1. ordered Hf0.5Zr0.5N [P-6m2]: DFT (PBE) (remark: without LO-TO splitting) highest zone-center phonon 630 cm-1
2. ordered TiNCl0.5Br0.5 [Pmm2]: MACE-MPA-0+D3(BJ) (machine-learned potential) volume 17.3 Å³/atom
3. CrS2 [I-42d], (110) surface, 7.2 Å film: DFT (PBE) surface energy 0.01 J/m2
4. CaGeSi [Cm], As_Si, 1 in every 12 substituted: DFT (PBE) (remark: doubtful) density of states within about 0.4 eV of the Fermi level 0.245 states/eV per atom
5. ordered W0.25Mo0.75N [Cm], Sn_W (site 1 of 2), 1 in every 4 substituted: r²SCAN+SOC (remark: doubtful: it includes the strain energy of another functional's geometry) substitution energy 4.09 eV
6. GeS, sheet: DFT (PBE) ionization potential 5.12 eV
7. Y2In2Ga3AlN8 [Pm]: DFT (LDA) formation energy -0.91 eV/atom
8. CGe3Si7Sn3 [Cm]: DFT (PBE) mean distance from Ge to its 4 nearest neighbours 2.435 Å, mean distance from C to its 4 nearest neighbours 2.163 Å
9. SbAsP2 [P1], sheet, 1 layer: HSEsol calculated smallest direct gap 1.024 eV
10. O8Rb3Ta [I-42m], F_O (site 1 of 2), 1 in every 16 substituted: DFT (LDA) mean distance from the doped site to its nearest neighbour 2.034 Å, change in volume per atom 5.322 %
11. CrHfN2W2 [P4mm], (110) facet, 6.4 Å thick film: DFT (LDA) (remark: doubtful) density of states within about 0.2 eV of the Fermi level 0.601 states/eV per atom
12. Ag2O3 [Fdd2], (010) surface, 12.9 Å film: r²SCANh+D4 (remark: doubtful: the step to a band edge, which was taken from another method's bands, may not hold here) calculated smallest direct gap 1.186 eV